Computed values

Formula; Space group; System; Functional; Near-Fermi-level density of states (DOS, window half-width ≈ 0.4 eV) [states/eV per atom]
Ti2GeSi3; C2; Zr substituting for Ti (next to 3 Ge and 7 Si), 1 in 12; GGA-PBE; 0.362